{"compound": "SrLa8Zr7N16(03-1)", "space_group": "P1, triclinic", "method": "DFT-r2SCAN", "surface energy [J/m2]": 0.90}
{"compound": "RhIr3Si2", "space_group": "P21/m", "system": "(001) surface", "method": "DFT-r2SCAN", "surface energy [J/m2]": 2.27}
{"compound": "CuAu2TaTe4", "space_group": "P-42m", "system": "(111) surface", "method": "r²SCAN+rVV10", "surface energy [J/m2]": 0.56}
{"compound": "BaHfN2(001)", "space_group": "P4/nmm, tetragonal", "method": "DFT-r2SCAN", "surface energy [J/m2]": 0.57}